DFT results

With GW (G0W0 from PBE), we obtain for cubic KNbO3 (space group Pm-3m) a computed E_g^dir of 2.985 eV.

With GGA-PBE, we obtain for tetragonal LaGe2TaO8 (space group I-4m2) a computed band gap of 2.92 eV.

With r²SCAN+rVV10, we obtain for monoclinic Ti4S6TeSe (space group Pm) (remark: doubtful: it includes the strain energy of another functional's geometry) a formation energy from the elements of -1.45 eV atom⁻¹.

With DFT-LDA, we obtain for orthorhombic W2MoVS8 (space group Pmm2) ((010) plane strained biaxially by -0.75%) a V/N of 16.4 Å³/atom.

With GGA-PBE, we obtain for cubic La4CrGa6Ge6 (space group Im-3m) a V/N of 20.9 Å³/atom.

Calculations on tetragonal Cu2CdTiTe4 (space group I-42m) with PET-OMat-S (machine-learned potential) (remark: without LO-TO splitting) yield a highest phonon wavenumber at q = 0 (without LO–TO splitting) of 274 cm-1.

Calculations on rhombohedral MnGeO3 (space group R3c) with HSEsol (remark: not the ground state) yield a net magnetic moment μ of 1.00 Bohr magnetons per atom.

With GGA-PBE, we obtain for TiMoCr2 (space group Fm-3m) an average DOS within approximately ±0.2 eV of the Fermi level of 1.015 states/eV per atom and an average band velocity magnitude at E_F of 4.164 10⁵ m/s.

Calculations on orthorhombic Ga3PAs2 (space group Imm2) with GGA-PBEsol yield a computed band gap of 0.85 eV.

With r²SCAN, we obtain for an atomically thin sheet of ordered MoTe1.5S0.5 (biaxial strain ε_∥ = +1.2%) a computed E_g^dir of 1.085 eV.

With HSE06@PBE, we obtain for tetragonal HfZrSi2O8 (space group I-4m2) (P = 6 GPa) a computed E_g^dir of 7.568 eV.

With GGA-PBEsol, we obtain for corundum-type Rh2O3 (+3% biaxial strain parallel to (0001), zero out-of-plane strain) a minimum optical phonon frequency ω_min at the Γ point (imaginary modes negative) of 181.2 cm-1.

With MACE-MPA-0 (machine-learned potential), we obtain for orthorhombic Be3CoO4 (space group Amm2) (remark: not the ground state; without LO-TO splitting) a highest phonon wavenumber at q = 0 (without LO–TO splitting) of 845 cm-1.

With GGA-PBE, we obtain for monoclinic NaLiMn2S4 (space group Pm) a formation energy from the elements of -0.67 eV atom⁻¹.

Calculations on SrCaZr2O6 (space group P4/mmm) with r²SCAN (remark: doubtful: it includes the strain energy of another functional's geometry) yield a formation energy from the elements of -3.52 eV atom⁻¹.

Calculations on InAlN2 (space group I-42d) with GGA-PBEsol yield a static dielectric constant ε_0 of 10.8.

Calculations on Au4GaSb (space group R3) with GGA-PBEsol yield a formation energy from the elements of 0.00 eV atom⁻¹.

Calculations on orthorhombic B3P2As (space group Cmc21) with HSE yield a computed E_g^dir of 2.057 eV.

With DFT-LDA, we obtain for trigonal InAl2P3 (space group P3m1) a computed band gap of 0.00 eV.

Calculations on trigonal GeBi3SbTe7 (space group P3m1) ((0001) plane strained biaxially by -0.75%) with rVV10 yield a conduction-band effective mass of 0.11 m₀.

Calculations on Mg3SSeTe (space group Imm2) with GGA-PBE yield an elastic-constant Debye temperature T_D of 250.4 K.

With GGA-PBEsol, we obtain for a sheet of Hf2ZrS6 (+1.5% biaxial strain in its plane) (remark: doubtful) a conduction-band effective mass of 0.48 m₀.

Calculations on monoclinic ordered NiGe0.125Si0.875 (space group Pm) ((100) plane strained biaxially by +1%) with MACE-MPA-0 (machine-learned potential) yield a V/N of 12.4 Å³/atom.

Calculations on zincblende GaAs (+2% biaxial strain parallel to (110), zero out-of-plane strain) with bond-order (force field) yield an energy difference ΔE with respect to the unstrained lattice of 9.805 meV atom⁻¹ and an avg. in-plane stress (+ = tension) of 3.322 GPa.